reconstructed bare β-Ga2O3(010), recoil ejection of O from the surface, cell 1.37 nm², 0 K, highest O in the slab (2 O-Ga bonds to the surface) recoiling with 9.368 eV at 50° from the outward normal, azimuth random and open, single trajectory
functional: r2SCAN molecular dynamics
oxygen height increase Δh at 7.97 fs: 0.52 Å
oxygen height increase Δh at 17.2 fs: 1.04 Å
oxygen height increase Δh at 27.83 fs: 1.52 Å
oxygen height increase Δh at 43.35 fs: 2.01 Å
oxygen height increase Δh at 66.94 fs: 2.53 Å

bare a-HfO2, recoil ejection of O from the surface, O atom 2.20 Å below the topmost atom, with 4 O-Hf bonds to the surface, 11.48 eV recoil along the outward surface normal, 1.19 nm² cell, 0 K, single trajectory
functional: r2SCAN molecular dynamics
remark: a learned potential made the glass
oxygen height increase Δh at 48.05 fs: 3.55 Å
oxygen height increase Δh at 61.43 fs: 4.07 Å
oxygen height increase Δh at 73.87 fs: 4.51 Å